Simulation summary

With r2SCAN, static, by perturbation theory, we obtain for As4Se5 (P21) a static Kurtz–Perry coefficient dKP of 11.49 pm/V and a largest static nonlinear optical coefficient d for parallel polarisations of 19.19 pm/V.